First-principles data

With GGA-PBEsol, we obtain for RuPrGe (space group P4/nmm, No. 129) a net magnetic moment μ of 0.75 Bohr magnetons per atom.
With r²SCAN, we obtain for a (11-20) slab of CoSrSeO6 (space group P312, No. 149) (9.7 Å thick layer) a net magnetic moment μ of 0.22 Bohr magnetons per atom.
With rMS-RPBEl, we obtain for FeLa2MgS6 (space group R-3, No. 148) a net magnetic moment μ of 0.19 Bohr magnetons per atom.
Calculations on Pd3Ni (space group I4/mmm) with PBEsol+SOC yield a net magnetic moment μ of 0.42 Bohr magnetons per atom.